First-principles data

Compound, Case, Method, Remark, Result
"Si(111) capped by a monolayer of H, one on each topmost Si", "etch step (*Si)2SiH2 + H(g) → (*Si)SiH3 + *Si• (H• breaking the Si-Si back bond; once the site has reacted with 1 H2), 1.15 nm² supercell", HSE06-D3(BJ)//r²SCAN+rVV10 with a ωB97M-V cluster correction, not checked against measurements, reaction energy (from the separated reactants to the product) -1.27 eV
otherwise clean Si(001)-(2×1) surface, "reaction CH3* + H* → CH4(g) (recombinative desorption) at the two atoms of one dimer (Ge-CH3 and Ge-H), 2.36 nm² supercell", RPBE//r²SCAN+rVV10, not checked against measurements; other bonds change too; the surface rearranged as it relaxed, "reaction energy (to the separated products) 0.31 eV; reaction energy (to the adsorbed products, before desorption) 0.40 eV; desorption energy of the gaseous product -0.09 eV"
bond scission of adsorbed CH3C(O)CHC(CH2)O that gives CH2C(O)CHC(CH2)O* and H* on molybdenum (111), -, RPBE//rev-vdW-DF2, not checked against measurements, reaction energy (each species adsorbed separately) -0.35 eV
pristine β-Ga2O3(010), "ligand transfer O* + NbF5 → O-NbF4* + F*, which hands F to a top Ga atom (originally bonded to 3 O), 1.37 nm² supercell", ωB97M-V//r²SCAN+rVV10, "not checked against measurements; other bonds change too; the surface is metastable, as it has a lower form", "reaction energy (from the separated reactants to the product, at the best site found) -4.80 eV"
bare (0001) surface of α-Al2O3, "etch step *OH + *OH → *O + H2O(g) (H2O forming from OH and a neighbouring OH; once the site has reacted with 2 HBr), cell area 1.37 nm²", rev-vdW-DF2//r²SCAN+rVV10, not checked against measurements; the initial surface may have a lower form, reaction energy (to the separated products) 2.58 eV
amorphous SiO2 with 4.1 OH per nm², "reaction [C7H18NO2Si]* + Ru(tmm)(CO)3 → [C7H18NO2Si]Ru(tmm)(CO)2* + CO (Ru(tmm)(CO)3 = tricarbonyl(trimethylenemethane)ruthenium) at a full inhibitor layer of (3-aminopropyl)triethoxysilane (bound by APTES + H* → SiC7H18NO2* + C2H6O; 1.4 per nm²), 1.45 nm² cell", rev-vdW-DF2//r²SCAN+rVV10, not checked against measurements; one patch of a glass that a learned potential made; other bonds change too; the slab has a lower form, reaction energy (from the separated reactants to the adsorbed products) 0.29 eV; reaction energy (from the separated reactants to the separated products) 0.30 eV
the reaction SiHCl* → SiCl* + H* on Co(0001), -, RPBE//rev-vdW-DF2, not checked against measurements, reaction energy (each species adsorbed separately) -0.67 eV
the reaction Ta(N(CH3)2)5* + H* → Ta(N(CH3)2)4* + HN(CH3)2* on Si-terminated TaSi2(10-12), -, optB88-vdW//rev-vdW-DF2, this method puts whole depositions too far uphill, reaction energy (each species adsorbed separately) -1.39 eV